Computed values

1. Fe2YB2 (space group I4/mmm): r2SCAN unscreened Drude plasma energy 3.48 eV, lowest unscreened intraband plasma energy over electric-field directions 3.35 eV, lowest-energy plasmon 15.32 eV, total solar absorptance of an opaque surface 47 %, visible light transmission (VLT) through a 10 nm film 25 %, width of the hyperbolic region 0.00 eV
2. PtY4TeSe2 (space group P2/m): r²SCAN+rVV10 electric field gradient (EFG) V_zz at tellurium nuclei 4.20 ×10²¹ V/m², asymmetry parameter of the electric field gradient at Te 0.24